Calculated properties

| Compound | Symmetry | System | Theory | Remark | Result |
|---|---|---|---|---|---|
| Cu | Fm-3m | Al-P pair (Al on Cu's site and P on Cu's site), 108-site supercell | RPBE on rescaled r²SCAN geometries | the same calculation in r2SCAN missed its lab check on indium's pairs in Cu and Ag; may not be converged with the k-mesh | binding energy of the lowest-energy configuration found (positive = attractive) 0.013 eV |
| one Pd atom on free-standing pristine monolayer 1H-WSe2, at 6% biaxial tension | - | - | rev-vdW-DF2 on r²SCAN+rVV10 geometries | the same calculation in r2SCAN+rVV10 missed its lab check | binding energy at the most stable site, relative to the free atom (positive = bound) 2.35 eV; saddle-point energy for passing through, measured from the free-atom limit -0.78 eV |